Computed values

We ran r²SCAN on melt-quenched amorphous zirconium niobium barium oxide (Nb/(Zr+Nb+Ba) = 0.34, Ba/(Zr+Nb+Ba) = 0.07) (remark: a learned potential made the glass) and found that its zero-frequency dielectric constant is 21.5.
We ran r2SCAN+rVV10 on amorphous Ba39Bi38La23 oxide (remark: a learned potential made the glass) and found that its mass per unit volume is 6.465 g/cc, its elastic modulus (E) is 39.4 GPa, its average cation coordination number is 5.25, its average bond length is 2.487 Å and its formation energy is -2.43 eV per atom.
When amorphous Ta54Ge26Ti20 oxide is calculated with r2SCAN+rVV10 (remark: a learned potential made the glass), the mass per unit volume is 6.110 g/cc, the elastic modulus (E) is 85.3 GPa, the average cation coordination number is 5.27, the average bond length is 1.904 Å and the formation energy is -2.75 eV per atom.
We ran r2SCAN+rVV10 on melt-quenched amorphous tin tungsten magnesium oxide (W/(Sn+W+Mg) = 0.16, Mg/(Sn+W+Mg) = 0.13) (remark: a learned potential made the glass) and found that its mass per unit volume is 6.274 g/cc, its elastic modulus (E) is 110 GPa, its average cation coordination number is 5.67, its average bond length is 2.028 Å and its formation energy is -1.94 eV per atom.
When melt-quenched amorphous Ge-Se-Te-As (28 at.% Se, 28 at.% Te and 12 at.% As, balance Ge) is calculated with r2SCAN with HSE06's shift (remark: a learned potential made the glass; this method failed a lab check: Tauc gap, between like materials), the calculated E_Tauc is 0.973 eV.
When melt-quenched amorphous Ge-Te-S (39 at.% Te and 22 at.% S, balance Ge) is calculated with r2SCAN+rVV10 (remark: a learned potential made the glass), the mass per unit volume is 4.741 g/cc, the elastic modulus (E) is 26.0 GPa, the average coordination number is 2.76, the average bond length is 2.524 Å and the formation energy is -0.0461 eV per atom.
We ran r2SCAN+rVV10 on melt-quenched amorphous silicon germanium boron oxide (Ge/(Si+Ge+B) = 0.35, B/(Si+Ge+B) = 0.26) (remark: a learned potential made the glass) and found that its mass per unit volume is 2.744 g/cc, its elastic modulus (E) is 48.4 GPa, its average cation coordination number is 3.75, its average bond length is 1.615 Å and its formation energy is -2.40 eV per atom.
When melt-quenched amorphous SiBaBYON (31.1 at.% Si, 2.2 at.% Ba, 1.9 at.% B, 1.9 at.% Y, 49.1 at.% O and 13.9 at.% N) is calculated with r2SCAN with HSE06's shift (remark: a learned potential made the glass), the calculated E_Tauc is 5.66 eV and the index of refraction (n) for 633 nm light is 1.620.